BaCuSn (P63/mmc), neutral Ba vacancy, 24-atom cell / DFT-PBEsol / DOS within ~0.4 eV of E_F 0.798 states/eV per atom
In2Al2PSb3 (Pm), neutral Al-on-P antisite, 32-atom cell, from the pure elements / DFT-PBEsol (remark: doubtful) / formation energy 1.76 eV
zinc-blende GaP, substitutional molybdenum on the gallium site, 1-in-16 replacement / DFT-PBEsol / substitutional energy 2.44 eV
chalcopyrite CdSnAs₂ (I-42d, #122), substitutional phosphorus on the arsenic site, 1-in-20 replacement / SevenNet-0 (machine-learned potential) / substitutional energy 0.05 eV
Ti₂NbVO₈ (Immm, #71), substitutional zirconium on the titanium site, 1-in-8 replacement / DFT-r2SCAN / total magnetic moment per cell 8 Bohr magnetons / largest on-site spin moment 1.549 Bohr magnetons
Ba2GeBi2 (C2/m) / DFT-r2SCAN / V/N 37.6 Å^3/atom
WPt9In2 (P4/mmm), neutral Pt vacancy (site 2 of 4), 24-atom cell, from the pure elements / DFT-HSE06 (remark: doubtful: it includes the strain energy of another functional's geometry) / formation energy 1.01 eV
Ga2Al2AsSb3 (Cm) / DFT-PBEsol / polycrystalline longitudinal sound velocity 4.547 km/s / speed of sound (shear waves, polycrystal) 2.585 km/s / θ_D^el 284.2 K
Pd₄Ag₂Hg (Immm, #71) / r²SCAN+SOC / DOS within ~0.4 eV of E_F 0.662 states/eV per atom
BaAgF₆ (R-3m, #166), (11-20) slab, 7.5 Å thick film / DFT-PBEsol / E_surf 0.15 J/m²
LuScFe4C4 (F222) / DFT-HSE06 / calculated E_g 0.00 eV
AgIn (P6/mmm, #191), neutral indium vacancy defect (site 1 of 2), 36-atom supercell, In-rich conditions / PET-OMat-S (machine-learned potential) / formation energy 0.69 eV
CaZnSi (P6₃/mmc, #194) / DFT (LDA) / calculated E_g 0.00 eV
Hg₃Se₂Cl₂ (I2₁3, #199), substitutional arsenic on the selenium site, 1-in-8 replacement / DFT-PBEsol / lattice parameter along the a axis 9.147 Å / mean distance between the dopant and its 3 nearest neighbours 2.517 Å / lattice volume change on a per-atom basis 1.768 %
TiVCoAl (F-43m, #216), (1 1 0) slab, 4.2 Å thick film / r²SCAN+rVV10 / largest on-site spin moment 2.466 Bohr magnetons
Zr₂AuZn (I4/mmm, #139), neutral zinc vacancy defect, supercell of 32 atoms / DFT-HSE06 / DOS within ~0.4 eV of E_F 0.809 states/eV per atom
ScAgZn₂ (F-43m, #216), (1 1 0) slab, 6.8 Å thick film / r²SCAN+SOC (remark: doubtful: it includes the strain energy of another functional's geometry) / E_surf 1.23 J/m²
CsKNaUCl₆ (F-43m, #216) / DFT-PBEsol / density 3.411 g cm⁻³ / nearest-neighbor distance averaged over all atoms 2.922 Å / lattice parameter along the a axis 10.79 Å / Cs–neighbour distance averaged over the 12 closest atoms 3.816 Å / K–neighbour distance averaged over the 12 closest atoms 3.816 Å
Pb3Sn2SSe4 (I4/mmm), (100) surface, 6.4 Å film / r²SCAN+rVV10 (remark: doubtful) / electron work function 4.05 eV
Zr₂Ni₂Sn (P4₂/mnm, #136), (1 0 0) slab, 14.0 Å thick film / r²SCAN+rVV10 / DOS within ~0.2 eV of E_F 0.642 states/eV per atom
ZrV₄IrGa₂ (I4/mmm, #139) / DFT-r2SCAN / V/N 14.5 Å^3/atom
Zr₂PtPdGa₂ (P-6m2, #187) / HISS / DOS within ~0.4 eV of E_F 0.502 states/eV per atom
MgPt₃ (Cmmm, #65), neutral magnesium antisite on the platinum site (next to 4 Mg and 8 Pt), 32-atom supercell, Pt-rich conditions / r²SCAN+D3(BJ)-ATM / formation energy 1.78 eV
ZnWSe₄ (Pnc2, #30) / DFT-HSE06 / DOS within ~0.4 eV of E_F 0.215 states/eV per atom